Computed values

crystal & space group & system & theory & remark & result \\
\hline
orthorhombic CoAuGeSi & Pmn2₁ & (100) facet, slab thickness = 7.1 Å & PBEsol & - & mean density of states in a window of roughly ±0.2 eV centred on EF 0.502 states/eV per atom \\
TiTaGe2 & Amm2 & (010) surface, 7.5 Å film & LDA & - & mean density of states in a window of roughly ±0.2 eV centred on EF 0.807 states/eV per atom \\
TiTaRu4Al2 & R-3m & (11-20) surface, 8.6 Å film & r2SCAN & - & mean density of states in a window of roughly ±0.2 eV centred on EF 0.451 states/eV per atom \\
Pt2Ni3Cu & P2/m & - & LDA & - & mean density of states in a window of roughly ±0.2 eV centred on EF 1.560 states/eV per atom \\
orthorhombic Ta₂NbSi₆ & C222 & (001) facet, slab thickness = 6.6 Å & PBEsol & - & mean density of states in a window of roughly ±0.2 eV centred on EF 0.824 states/eV per atom \\
B11 TiAg & - & (100) facet, slab thickness = 5.7 Å & PBEsol & - & mean density of states in a window of roughly ±0.2 eV centred on EF 1.103 states/eV per atom \\
rhombohedral SnGe & R-3m & - & PBE+D3(BJ) & doubtful & mean density of states in a window of roughly ±0.2 eV centred on EF 0.036 states/eV per atom \\
cubic cobalt (Co) & Fm-3m & (001) facet, slab thickness = 8.7 Å & RPBE & - & mean density of states in a window of roughly ±0.2 eV centred on EF 1.127 states/eV per atom; spin polarization ratio near the Fermi energy -74.75 %; maximum atom-resolved spin moment 1.841 μ_B \\
CsCl-type SiRu & Pm-3m & (110) facet, slab thickness = 8.2 Å & revPBE & - & mean density of states in a window of roughly ±0.2 eV centred on EF 0.428 states/eV per atom \\
monoclinic Ni₃Al₄ & C2/m & (001) facet, slab thickness = 4.6 Å & PBEsol & doubtful & mean density of states in a window of roughly ±0.2 eV centred on EF 0.635 states/eV per atom \\
orthorhombic Ca₃Au & Pnma & (010) facet, slab thickness = 14.6 Å & PBEsol & - & mean density of states in a window of roughly ±0.2 eV centred on EF 0.892 states/eV per atom \\
HfSn2 & P6222 & (0001) surface, 5.1 Å film & PBEsol & - & mean density of states in a window of roughly ±0.2 eV centred on EF 0.902 states/eV per atom \\
orthorhombic Ti₂Pd₃ & Cmcm & (001) facet, slab thickness = 6.8 Å & r2SCAN & - & mean density of states in a window of roughly ±0.2 eV centred on EF 0.881 states/eV per atom \\
tetragonal AgCuSn & I4/mmm & (001) facet, slab thickness = 13.3 Å & PBEsol & - & mean density of states in a window of roughly ±0.2 eV centred on EF 0.454 states/eV per atom \\
tetragonal RuIr₂Si₆ & I4/mmm & (100) facet, slab thickness = 7.9 Å & rVV10 & - & mean density of states in a window of roughly ±0.2 eV centred on EF 0.433 states/eV per atom \\
1T-niobium disulphide & P-3m1 & two-dimensional structure, 5-layer-thick film & optB88-vdW & - & mean density of states in a window of roughly ±0.2 eV centred on EF 0.573 states/eV per atom \\
trigonal AuCuSb₂ & P-3m1 & (10-10) facet, slab thickness = 3.7 Å & LDA & doubtful & mean density of states in a window of roughly ±0.2 eV centred on EF 0.232 states/eV per atom \\
tetragonal VTaC₂ & P4/mmm & - & PBEsol & - & mean density of states in a window of roughly ±0.2 eV centred on EF 0.510 states/eV per atom; ⟨vF⟩ 5.127 10⁵ m/s \\
hcp elemental silver & P6₃/mmc & (10-10) facet, slab thickness = 12.4 Å & r2SCAN & doubtful & mean density of states in a window of roughly ±0.2 eV centred on EF 0.281 states/eV per atom \\
cubic YAuPb & F-43m & (110) facet, slab thickness = 7.1 Å & PBE & - & mean density of states in a window of roughly ±0.2 eV centred on EF 0.949 states/eV per atom \\
orthorhombic ScVSn₂ & Pmn2₁ & (100) facet, slab thickness = 6.4 Å & r2SCAN & - & mean density of states in a window of roughly ±0.2 eV centred on EF 0.639 states/eV per atom \\
monoclinic MoReS₄ & Cm & two-dimensional structure, 2-layer-thick film & PBE & - & mean density of states in a window of roughly ±0.2 eV centred on EF 0.461 states/eV per atom \\
cubic TiCo₂Hg & Fm-3m & - & RPBE & doubtful & mean density of states in a window of roughly ±0.2 eV centred on EF 0.396 states/eV per atom \\
trigonal Ga₂NAs & P3m1 & - & WC & - & mean density of states in a window of roughly ±0.2 eV centred on EF 0.141 states/eV per atom \\